Task: estimate the DD-r2SCANH with spin-orbit coupling result for Cd5Te4S (I-4).
Answer: theoretical band gap 1.66 eV

Task: estimate the DD-RSH-CAM with spin-orbit coupling result for corundum-type In2O3.
Answer: theoretical band gap 3.70 eV
Measurements on it find an optical gap of 3.7 eV (corundum (α)).

Q: What does HSE06 hybrid DFT give for Mg7PdV8O16 (P-1)?
A: The theoretical band gap is 1.61 eV.

Task: estimate the r2SCAN meta-GGA result for Cu2InBSe4 (I-4).
Answer: theoretical band gap 0.96 eV